compound, space group, system, theory, remark, result
a-InGaZnO4 obtained at a quenching rate of 3 K ps⁻¹, -, "O atom (neighbours Ga at 1.88 Å (which has 4 O), Ga at 1.92 Å (3 O), Zn at 1.98 Å (4 O), Zn at 2.19 Å (4 O); 2.12 Å from the defect) at an O vacancy (charge 0; the missing O was bonded to 1 In, 1 Ga and 1 Zn; nearest metals Ga at 1.5 Å, Zn at 1.8 Å, In at 1.8 Å, In at 3.4 Å and Zn at 3.4 Å), broadened by 1 eV, energy scale aligned to the experimental peak of ZnO", r2SCAN with half a core hole, not checked against measurements; a learned potential made the glass, peak cross-section of the O K-edge absorption (1st of 2 peaks) 1.25 Mb; peak cross-section of the O K-edge absorption (2nd of 2 peaks) 0.99 Mb
AlBr3(ads) → AlBr2(ads) + Br(ads) on Al3Sc(111) with mixed Al/Sc termination, -, -, optB88-vdW//rev-vdW-DF2, the same calculation in rev-vdW-DF2 missed its lab check, activation barrier from the adsorbed reactant 0.10 eV; energy of the transition state relative to the gas-phase reactant -1.98 eV
gas-phase dissociative electron attachment e⁻ + Sn(OMe)2 → Sn(OMe) + OCH3⁻, -, -, r2SCAN-D4//ωB97X-D3(BJ), not checked against measurements, thermochemical threshold energy at 0 K 1.98 eV
alpha-quartz SiO2, P3221, "C on Si's site next to interstitial H, in its lowest form at each charge", DFT (r2SCAN), not checked against measurements, "relaxation volume (charge -1, Fermi level at the valence band top) -1.1 Å³; relaxation volume (charge -1, Fermi level at the conduction band bottom) -16.0 Å³; slope of the formation energy with tensile biaxial strain in the (001) plane (charge -1, Fermi level at the valence band top) 19 meV/%; slope of the formation energy with tensile strain under uniaxial stress along [100] (charge -1, Fermi level at the valence band top, minimum over orientations) -16 meV/%; slope of the formation energy with tensile strain under uniaxial stress along [100] (charge -1, Fermi level at the valence band top, maximum over orientations) 34 meV/%"
CH2C(O)CHC(CH)O adsorbed on Ru(0001) precovered with 3.9 CO per nm², -, 1.02 nm² cell, rev-vdW-DF2, -, net Bader charge on the adsorbate -1.21 e; work function change on adsorption -0.30 eV; highest harmonic wavenumber of the adsorbate 3095 cm-1
c-Si, -, "substitutional Re, charge +1, spin 1, about Td symmetry, nucleus: Si with 3 Si at 2.37 Å and 1 Re at 2.41 Å, 2.41 Å from the atom with the most spin, mean of 4 alike", hybrid DFT (HSE06), a mean over unlike nuclei or directions; the isotropic part lacks core polarization, principal ²⁹Si hyperfine value (smallest in size) 28.2 MHz; principal ²⁹Si hyperfine value (middle in size) 28.2 MHz; principal ²⁹Si hyperfine value (largest in size) 33.0 MHz
"Pca2_1 ZrO2:(Y,Gd) with 6.25% Y and 6.25% Gd on the cation sublattice and 3.12% charge-compensating V_O on the O sublattice", -, "fully relaxed (zero stress), one Zr28Y2Gd2O62 SQS realization, single ferroelectric domain, Voigt axes 1 ∥ long lattice vector and 3 ∥ P counted from fluorite", DFT (PBEsol), not checked against measurements; a more distorted form of the stress-free polar phase is lower, elastic constant C44 66 GPa; elastic constant C55 64 GPa; elastic constant C66 94 GPa
a free-standing (010) film of 6 cation layers cut from monoclinic (P21/c) Hf0.5Zr0.5O2, -, "Hf and Zr in alternate planes, with 2 HF taken up on each face per 27 Å² cell", r2SCAN+rVV10, not checked against measurements, mean bond length of F bound to 1 cation (at the surface) 1.98 Å; mean Bader charge of F bound to 1 cation (at the surface) -0.74 e; mean bond length of F bound to 2 cations (at the surface) 2.12 Å; mean Bader charge of F bound to 2 cations (at the surface) -0.76 e; mean bond length of O bound to 3 cations (at the surface) 2.10 Å; mean Bader charge of O bound to 3 cations (at the surface) -1.30 e
AlF3/α-AlF3(01-12) with one AlF3 unit added, -, "ligand transfer F* + SiCl3(CH3) → Cl* + SiFCl2(CH3), which hands Cl to the added Al atom (originally bonded to 5 F), simulation cell with a 1.92 nm² cross-section parallel to the surface", transition-state theory on rev-vdW-DF2//r2SCAN+rVV10, r2SCAN+rVV10 missed its lab check on barriers; a lower path may exist; the barrier may be largely the molecule's release from another site, "log10 of the rate of crossing the barrier in s⁻¹ (from the gas at 1 Torr, per free site, 150 °C) -10.7; log10 of the rate of crossing the barrier in s⁻¹ (from the gas at 1 Torr, per free site, 250 °C) -8.6; log10 of the rate of crossing the barrier in s⁻¹ (from the gas at 1 Torr, per free site, 350 °C) -7.2; log10 of the rate constant of crossing the barrier in s⁻¹ (from the adsorbed state, 150 °C) -5.5; log10 of the rate constant of crossing the barrier in s⁻¹ (from the adsorbed state, 250 °C) -2.1; log10 of the rate constant of crossing the barrier in s⁻¹ (from the adsorbed state, 350 °C) 0.2"
polar orthorhombic (Pca21) HfO2 with Al on 6.25% of the cation sites and V on 6.25% of the cation sites, -, "stress-free, one quasi-random Hf28Al2V2O64 cell, single domain, axis 1 the long one and 3 along the polarization as counted from fluorite", DFT (PBEsol), not checked against measurements, piezoelectric constant e33 -1.68 C/m²; piezoelectric constant e31 -2.47 C/m²; piezoelectric constant e32 -1.48 C/m²; piezoelectric constant e15 -0.53 C/m²; piezoelectric constant e24 0.82 C/m²
Ge–H bond cleavage by F⁻ in the germanium cluster model GeH(GeH3)(OH)–H in aqueous solution, -, "3 extra explicit H2O, [etchant] = 1 M, associative alternative to the lowest pathway found", r2SCAN-D4/SMD//B3LYP-D4, this method missed its lab check; ωB97M-V's barriers for Ge and SiGe are far above those from measured etch rates, Gibbs energy barrier at 25 °C (largest rise from the reactants or any minimum reached first) 129.7 kJ/mol
"silicon nitride wet-etch step in which water, aided by H3PO4, cleaves the Si–N bond of Si(OH)2-NH in the ring cluster model Si(OH)2NH(SiH2NH)2 in aqueous solution", -, "3 additional explicit H₂O, etchant at 1 mol L⁻¹, associative reaction path", r2SCAN-D4/SMD//B3LYP-D4, this method missed its lab check, "Gibbs energy of the reactant complex relative to the separated reactants (25 °C) 4.2 kJ/mol; Gibbs energy of the first transition state relative to the separated reactants (Si-O forms, 25 °C) 37.9 kJ/mol; Gibbs energy of the first intermediate relative to the separated reactants (adduct, 25 °C) 15.3 kJ/mol; Gibbs energy of the second intermediate relative to the separated reactants (adduct, 25 °C) 13.0 kJ/mol; Gibbs energy of the third transition state relative to the separated reactants (H transfer, 25 °C) 20.1 kJ/mol; Gibbs energy of the third intermediate relative to the separated reactants (adduct, 25 °C) 18.9 kJ/mol"
precursor complex in the gas-phase ligand metathesis of TiF4 with Al(CH3)2Cl giving TiClF3 and Al(CH3)2F, -, multiplicity = 1, ωB97M-V//ωB97X-D3(BJ), not checked against measurements, enthalpy at 298 K relative to the separated reactants -48.9 kJ/mol
SiH2I2 on clean CoSi2(111) with a Si-Co-Si trilayer termination, -, "undissociated, 0.91 molecules/nm²", r2SCAN+rVV10, "at best metastable, as a reacted form is lower in r2SCAN+rVV10", shortest bond from adsorbate I to surface Co 2.68 Å; largest change in I-Si bond length on adsorption 0.100 Å; largest change in Si-H bond length on adsorption 0.003 Å
gallium dangling bond back-bonded to three nitrogen atoms near the interface of SiO2 on polar GaN faces, -, "0.7 Å into the GaN from interface 1, the Ga face, (0001), of GaN against SiO2, total charge 0, reaction: Ga-H + H′2 → Ga-H′ + HH′", DFT (r2SCAN), "one path at one site in one model; an end point may not be fully relaxed; more than one step, with one saddle converged; not checked against measurements", forward barrier 0.69 eV
"Ca-doped m-ZrO2 (P21/c), 3.12 cat% Ca, with 1.56% compensating O vacancies", -, "lattice-matched to the polar phase's (111) plane under +2% biaxial strain, own minimum-energy orientation, cation disorder from a single Zr31CaO63 SQS", DFT (LDA), not checked against measurements, energy relative to the polar Pca21 film -9.4 meV per formula unit
O-vacancy defect in a-In-Ga-Zn-O of metal composition In:Ga:Zn = 5:1:3 (atomic), -, -, HISS, "a learned potential made the glass; not checked against measurements; leaves out sites that trap nothing; some of its traps are shallow in r2SCAN, and may ionise in a larger cell", "standard deviation over sites of the transition level (+2/0) 0.26 eV; standard deviation over sites of the transition level (+2/0, after any downhill hop at each charge) 0.28 eV; standard deviation over sites of the transition level (+2/0, with both charges kept at one site) 0.28 eV"
oxygen interstitial defect in amorphous In-Ga-Zn oxide of metal composition In:Ga:Zn = 3:1:1, -, "at a site where it rests at charge 0 as a peroxide ion, with O bonded to Ga at 1.89 Å, In at 2.23 Å, and O bonded to Zn at 2.03 Å, In at 2.24 Å, Fermi level at the conduction band minimum, against ½O2", HISS, "a learned potential made the glass; not checked against measurements, and a related check on crystals missed; a single hole may be bound too weakly; one site in one model", formation energy (charge -1) 0.33 eV
wurtzite AlN, P63mc, "P on Al's site, charge +2, no free-carrier scattering, 1e20 defects/cm³", r2SCAN + T-matrix and Boltzmann transport, this method missed its lab check on dopants that give free carriers; the defect's scattering is probably a little low, mean phonon-defect scattering rate from the force-constant change alone (2 THz) 0.041 ns⁻¹; mean phonon-defect scattering rate from the force-constant change alone (3 THz) 0.29 ns⁻¹; mean phonon-defect scattering rate from the force-constant change alone (4 THz) 1.2 ns⁻¹; mean phonon-defect scattering rate from the force-constant change alone (6 THz) 10 ns⁻¹; mean phonon-defect scattering rate from the force-constant change alone (8 THz) 55 ns⁻¹; mean phonon-defect scattering rate from the force-constant change alone (12 THz) 69 ns⁻¹
"Al0.67Sc0.33N (wurtzite), B content 8.33% of cation sites", -, "(0001) film, -2% biaxial strain, Al28Sc16B4N48 SQS cell, homogeneous polarization switching via the h-BN-like structure", HSE06 on r2SCAN+rVV10 geometries, -, calculated band gap (at the transition state) 2.6 eV
(3 0 1) RuAl surface, Pm-3m, "unreconstructed, vicinal to Al-ended (100), second lowest-energy edge termination in PBEsol at midway chemical potentials, whose least coordinated atom is Al with 8 neighbours, with 0.5 fewer Al atoms per period than the crystal and its terraces would have", RPBE on rescaled PBEsol geometries, not checked against measurements, surface energy (chemical potentials midway between the pure elements' limits) 1.6 J/m²
amorphous Si3N4 with 4.3 NH2 and 4.3 NH per nm², -, "reaction [C5H7O2]* + RuO4 → [C5H7O2]O2RuO2* at a full inhibitor layer of acetylacetone (enol) (bound by Hacac + NH2* → C5H7O2* + NH3; 3.4 per nm²), 1.16 nm² cell, gas at 10 Pa", transition-state theory on rev-vdW-DF2//r2SCAN+rVV10, not checked against measurements; its edge-sharing tetrahedra may be unusually reactive; one patch of a glass that a learned potential made; the slab has a lower form; with estimated vibrations, "Arrhenius activation energy of the reaction from the adsorbed state (250 °C) 0.18 eV; log10 of the rate constant of the reaction from the adsorbed state in s⁻¹ (250 °C) 10.1; log10 of the reverse rate constant in s⁻¹ (250 °C) 0.3; log10 of the forward rate per site in s⁻¹, ignoring the reverse reaction (250 °C) 1.7"
Nb5B6, Cmmm, -, optB88-vdW//rev-vdW-DF2, not checked against measurements, harmonic free energy of formation at 200 °C -0.732 eV/atom; harmonic free energy of formation at 300 °C -0.728 eV/atom; harmonic free energy of formation at 400 °C -0.724 eV/atom
CaPtGa, Pnma, "r2SCAN structure, axes b < a < c", LAK, -, ballistic conductance per area (across the (111) plane) 0.571 ×10¹⁵ S/m²